DFT results

When rhombohedral Y₂Fe₁₇ is calculated with DFT-r2SCAN, the average volume per atom is 13.7 Å³ per atom.